Calculated properties

According to LDA against the same mixture relaxed again, MgGeV2O8 (space group C2/m) (compare: mixture) has an energy in LDA above the mixture of its competing phases of 11 meV per atom.
At the LDA against the same mixture relaxed again level, LiTe5Y (space group No. 63) (compare: mixture) shows an energy in LDA above the mixture of its competing phases of 73 meV per atom.